Computed values

Crystal	Symmetry	Functional	Magnetic moment per atom [μB/atom]
NaBiCu2O4	Imm2	DFT (r2SCAN)	0.00